DFT results

Calculations on a Zn-for-Ge substitution (Zn_Ge) in Sc4Ir7Ge6 (#229) (1-in-12 replacement) with HISS yield a density of states within about 0.4 eV of the Fermi level of 0.300 states/eV per atom.
With MS-PBEl, we obtain for a neutral In-on-Ir antisite (In_Ir) in Ir2Ni4In2C (#123) (periodic cell with 36 atoms) (remark: doubtful: the average over energy may be far from the value at the Fermi level itself, and can even change the other way) a density of states within about 0.4 eV of the Fermi level of 0.468 states/eV per atom.
With TM, we obtain for Pb substituting for Pd (11-fold site) in hexagonal Pd2Ge (P-62m) (16.7% Pb) a density of states within about 0.4 eV of the Fermi level of 0.370 states/eV per atom.
Calculations on Ba3NbCr2O9 (#164) with rMS-RPBEl yield a density of states within about 0.4 eV of the Fermi level of 0.397 states/eV per atom and a largest spin moment on one atom of 2.351 μB.
Calculations on Sc6Rh5Ge (#71) with PBEsol yield a density of states within about 0.4 eV of the Fermi level of 0.492 states/eV per atom, a shear modulus (Hill average) of 51.03 GPa, a Young's modulus (Hill average) of 136.6 GPa, a Poisson's ratio (Hill average) of 0.338, a longitudinal speed of sound in a polycrystal of 5.399 km/s and a transverse speed of sound in a polycrystal of 2.668 km/s.
With TM, we obtain for a neutral Pt-on-Ag antisite in Pt7Ag (Fm-3m) (32-atom cell) a density of states within about 0.4 eV of the Fermi level of 1.314 states/eV per atom.
With PBEsol, we obtain for a neutral C-site vacancy (V_C) (site 2 of 3) in ordered Ta0.2Nb0.8C (#166) (periodic cell with 40 atoms) a density of states within about 0.4 eV of the Fermi level of 0.367 states/eV per atom.
With HSE12s, we obtain for a neutral H interstitial in BaCuGa3 (I4mm) (25-atom cell) a density of states within about 0.4 eV of the Fermi level of 0.358 states/eV per atom.
With HSE06, we obtain for a Ni-for-Au substitution (Ni_Au) in delta-AuSn (#194) (1-in-16 replacement) (remark: doubtful) a density of states within about 0.4 eV of the Fermi level of 0.261 states/eV per atom.
With OFR2, we obtain for a W-for-Zr substitution (W_Zr) in ordered Hf0.5Zr0.5Ir3 (#123) (1-in-4 replacement) a density of states within about 0.4 eV of the Fermi level of 0.649 states/eV per atom.
With PBEsol, we obtain for Y2RhAl8 (#123) a density of states within about 0.4 eV of the Fermi level of 0.289 states/eV per atom.
With HSE06, we obtain for a neutral Au-site vacancy (V_Au) (next to 4 Ag and 8 Au) in Au3Ag2 (#83) (periodic cell with 30 atoms) a density of states within about 0.4 eV of the Fermi level of 0.230 states/eV per atom.
With r2SCAN+SOC, we obtain for a neutral Ta-site vacancy (V_Ta) in TaIrRhZn (#119) (periodic cell with 32 atoms) a density of states within about 0.4 eV of the Fermi level of 0.380 states/eV per atom.
With r2SCAN, we obtain for a neutral H interstitial in Cu3BiS4 (I-42m) (32-atom cell) a density of states within about 0.4 eV of the Fermi level of 0.547 states/eV per atom.
Calculations on A15 Mo3Si with MS2 yield a density of states within about 0.4 eV of the Fermi level of 0.473 states/eV per atom.
Calculations on a Zn-for-Ru substitution (Zn_Ru) in WC-type RuB (Zn doping level: 25%) with r2SCAN+D3(BJ) yield a density of states within about 0.4 eV of the Fermi level of 0.243 states/eV per atom.